DFT results

simple cubic elemental antimony, at 4.5 GPa by r²SCAN (remark: doubtful: the k-mesh, or the interpolation on it, may be too coarse) => dilatation ΔV/V -7.129 %
hexagonal MoO₂S₂W in P6̄m2, #187, at 2 GPa by PBE+D3(BJ) => dilatation ΔV/V -3.119 %
tetragonal Ge₂SnTe₃ in P4/mmm, #123, at 4 GPa by r²SCAN => dilatation ΔV/V -6.792 %
TaVCSi in R3m, at 10 GPa by GGA-PBE => dilatation ΔV/V -4.683 %
tetragonal N₂OZr₂ in I4/mmm, #139, at 4.5 GPa by GGA-PBEsol => dilatation ΔV/V -2.729 %
NiCu7In4 in P-3m1, at 16 GPa by r²SCAN => dilatation ΔV/V -9.752 %
tetragonal Ba₂BiO₆Ta in P4/mmm, #123, at 3 GPa by GGA-PBE => dilatation ΔV/V -2.578 %
tetragonal O₂Sc₂Se in I4/mmm, #139, at 3 GPa by GGA-PBEsol => dilatation ΔV/V -2.676 %